Within r2SCAN+rVV10, CuPd2Cl6 (space group C2/m) is found to have a density of 3.94 g/cm³, an energy above competing phases of 35 meV/atom and a cohesive energy of 3.03 eV/atom.